1. TlSm2F7 (#65): HSE06 hybrid DFT (remark: 4f levels left out) bandgap calculated with spin–orbit coupling (SOC) 6.38 eV, calculated min. direct gap (incl. SOC) 6.60 eV
2. FePd4CuGa2 (#123): r²SCAN with spin–orbit coupling Fe orbital moment for magnetization along the c axis 0.045 Bohr magnetons, orbital moment per Fe atom (M ∥ a) 0.052 Bohr magnetons
3. WCrRhIr (#47), 193Ir Mössbauer spectrum: r2SCAN meta-GGA ΔEQ(Ir) -0.55 mm/s, Vzz(Ir) -3.51 ×10²¹ V/m², iridium electric field gradient (EFG) asymmetry parameter 0.30
4. monolayer bismuth tellurochloride stacked on monolayer gallium selenide: HSE06 with a spin-orbit shift calculated bandgap of the bottom layer 2.983 eV, calculated bandgap of the top layer 1.337 eV
5. ordered Rb0.5K0.5Au2As (#82), 197Au Mössbauer spectrum: r²SCAN+rVV10 ΔEQ(Au) -4.81 mm/s, Vzz(Au) -41.1 ×10²¹ V/m², gold electric field gradient (EFG) asymmetry parameter 0.81
6. Ti6Pd5Au (Cmmm), 197Au Mössbauer spectrum: r2SCAN meta-GGA ΔEQ(Au) -1.35 mm/s, Vzz(Au) -12.8 ×10²¹ V/m², gold electric field gradient (EFG) asymmetry parameter 0.02
7. LaIrSiN (#129): r2SCAN meta-GGA size of the Ir NMR quadrupolar coupling CQ 238 MHz, highest nuclear quadrupole resonance frequency of iridium 119 MHz
8. Zr2Co3Cu (P63/mmc): r2SCAN meta-GGA magnetic Curie temperature 492 K
9. ordered Hf0.5Ti0.5O2 (#1), neutral point defect Vac_Hf, under Hf-rich growth conditions, 1a site at x = 0, y = 0, z = 0: r2SCAN meta-GGA unrelaxed E_form 18.62 eV, ΔM_tot 2 Bohr magnetons
10. Zr3O3N2 (#63), point defect Nb_Zr, Wyckoff position 8f (0, 0.14, 0.56): r²SCAN with HSE06 band edges (remark: further charges may be stable) charge-state transition level (+1/0) referenced to the VBM 3.36 eV, donor ionization energy (+1/0) 0.72 eV, acceptor ionization energy (0/-1) 3.57 eV, charge-state transition level (0/-1) under the CBM 0.51 eV, charge-state transition level (-1/-3) referenced to the VBM 4.00 eV, charge-state transition level (-1/-3) under the CBM 0.08 eV
11. BaGeOF4 (#57), point defect La_Ba, under the most favorable growth conditions for the defect: r²SCAN with HSE06 band edges (remark: further charges may be stable) defect formation energy at the valence band maximum (q = +1) -2.40 eV
12. TaNbMn4 (P-3m1): r²SCAN with spin–orbit coupling orbital moment of Ta with magnetisation in the [−0.05 −0.10 1] direction 0.009 Bohr magnetons, orbital moment of Nb with magnetisation in the [−0.05 −0.10 1] direction -0.009 Bohr magnetons, orbital moment of Ta with magnetisation in the [0.50 1 0.03] direction 0.012 Bohr magnetons, orbital moment of Nb with magnetisation in the [0.50 1 0.03] direction -0.006 Bohr magnetons
13. beta-GaS (#194), holes: r²SCAN with spin–orbit coupling Seebeck coefficient S at T = 900 K and doping concentration 1e+21 cm⁻³ 84 μV/K
14. stannite Cu2CdSnS4, point defect Ni_Sn: HSE06 hybrid DFT charge-state transition level (-1/-2) referenced to the VBM 0.74 eV, charge-state transition level (-1/-2) under the CBM 0.46 eV
15. P63/mmc K3Bi(0001) on F-43m BP(111)B: r²SCAN+rVV10 with HSE06 band edges (remark: this method missed its lab check) VBO (film relative to the substrate) 0.30 eV
16. Ba3Au2Zn2 (#71): r2SCAN meta-GGA Vzz(Au) 22.4 ×10²¹ V/m², gold electric field gradient (EFG) asymmetry parameter 0.22, size of the Au NMR quadrupolar coupling CQ 297 MHz, highest nuclear quadrupole resonance frequency of gold 150 MHz